DFT results

With DFT (r2SCAN), we obtain for a neutral N vacancy (V(N)) in hexagonal Hf3N in P6322 (24-atom simulation cell) a mean outward relaxation of the nearest neighbours around the defect of 0.024 Å and a largest atomic shift in the host crystal of 0.045 Å.